r²SCAN+D3(BJ) predicts that antimonselite (antimony triselenide) (+4.5% shear strain between [001] and [010]) has a directionally averaged hole effective mass (harmonic mean) of 0.731 m_0, a strain energy per atom of 4.332 meV per atom and a shear stress of 1.098 GPa.